## Cs2ZnF5 (space group P4/mmm), +2% biaxial strain in the (001) plane
DFT (r2SCAN) results
strain normal to the (001) plane: -1.338 %

## tetragonal scandium indium nitride Sc2InN3 (space group #139), biaxial ε∥ = +0.75%, (001) plane
DFT (r2SCAN) results
strain normal to the (001) plane: -0.549 %

## triclinic VKOBr3Cl (space group #1), biaxial ε∥ = -0.75%, (001) plane
DFT (r2SCAN) results
strain normal to the (001) plane: 0.370 %

## tetragonal magnesium cadmium telluride MgCd4Te5 (space group #119), biaxial ε∥ = -1%, (001) plane
hybrid DFT (HSE06) results
strain normal to the (001) plane: 1.291 %

## tetragonal intermetallic La3ZnIn2 (space group #123), biaxial ε∥ = +1.5%, (001) plane
DFT (r2SCAN) results
strain normal to the (001) plane: -1.772 %

## AlBN2 (space group P-4m2), -1% biaxial strain in the (001) plane
DFT (r2SCAN) results
strain normal to the (001) plane: 0.614 %

## tetragonal yttrium platinum phosphide YPt3P (space group #99), biaxial ε∥ = -2%, (001) plane
DFT (r2SCAN) results
strain normal to the (001) plane: 1.650 %

## Ta2Se (space group P4/nmm), +3% biaxial strain in the (001) plane
r2SCAN+D3(BJ) results
strain normal to the (001) plane: -1.841 %

## SiSe2 (space group I-42d), +2.4% biaxial strain in the (001) plane
DFT (r2SCAN) results
strain normal to the (001) plane: -2.500 %

## tetragonal hafnium ruthenium copper silicide HfRuCuSi2 (space group #119), biaxial ε∥ = +0.75%, (001) plane
DFT (r2SCAN) results
strain normal to the (001) plane: -0.772 %

## tetragonal intermetallic LaScPt2Zn (space group #119), biaxial ε∥ = -3%, (001) plane
DFT (r2SCAN) results
strain normal to the (001) plane: 3.315 %

## tetragonal intermetallic V8Au (space group #139), biaxial ε∥ = -2%, (001) plane
DFT (r2SCAN) results
strain normal to the (001) plane: 2.241 %